V5Mo2 (I4/mmm)
functional: HSE
computed energy band gap: 0.00 eV

In₅P₂Bi₃ (I4̄m2)
functional: MACE-MPA-0 (machine-learned potential)
mean atomic volume: 34.1 Å3/atom